When tetragonal Ga<sub>4</sub>GeSiS<sub>2</sub> (I-4, No. 82) is calculated with DFT (r2SCAN), the atomic volume is 22 Å^3/atom. We ran r2SCAN, of the electrons alone, at long wavelengths on CaUO4 (R-3m) and found that its index of refraction is 2.373 and its double refraction is 0.307.